DFT results

[HSE06] Nb2AlC MAX phase (P6_3/mmc, hexagonal), niobium-site lutetium (LuNb), 1 in every 16 substituted: substitution energy E_sub = 0.66 eV
[BEEF-vdW] SrMgRh2Ge2 (P4mm, tetragonal), neutral missing rhodium atom (VRh), supercell size: 24 atoms, reference: pure elements (remark: doubtful: it includes the strain energy of another functional's geometry): E_f = 1.88 eV
[r2SCAN] Zn2MnNbO6 (P1, triclinic): heat of formation = -2.15 eV atom⁻¹
[r2SCAN+SOC] YTaGe (P4/nmm), Sb substituting for Ge, 1 in 8: substitution energy E_sub = 0.10 eV
[r2SCAN+rVV10] TlMo2O2Cl7 (Pmmn, orthorhombic), neutral missing chlorine atom (VCl) (site 2 of 3), calculated in a cell of 24 atoms: total spin magnetic moment of the cell = 3 Bohr magnetons, largest local magnetic moment (spin contribution) = 0.825 Bohr magnetons
[r2SCAN-L] Nb2Cr3Si (R-3m), neutral Cr-on-Si antisite, 24-atom cell: electronic DOS in a window of about ±0.4 eV centered on the Fermi energy = 0.787 states/eV per atom
[HSE06] ordered Mg0.25Cd0.75S0.75Se0.25 (Pm, monoclinic), neutral missing cadmium atom (VCd) (site 1 of 3), calculated in a cell of 32 atoms: calculated largest energy gap near the Fermi level = 1.915 eV, calculated highest occupied to lowest unoccupied eigenvalue gap = 0.000 eV, largest local magnetic moment (spin contribution) = 0.426 Bohr magnetons
[HSE06+D3(BJ)] PtTa2S4Se2 (C2/m, monoclinic), 2D sheet, 2L (remark: doubtful): vacuum work function = 5.32 eV